Calculated properties

Within r²SCAN, an O atom (bonded to 2 In and 1 Ga; 3.54 Å from the defect) at interstitial H (charge +1; as a hydroxyl; nearest metals Ga at 2.5 Å, In at 2.7 Å, In at 2.7 Å, In at 2.8 Å and Zn at 3.1 Å) in a-InGaZnO₄ at a low density of 5.53 g/cm³ (remark: such values missed their lab check; a learned potential made the glass) is found to have a ¹⁷O QCC (C_Q) of 5.50 MHz and an EFG tensor asymmetry of 0.45.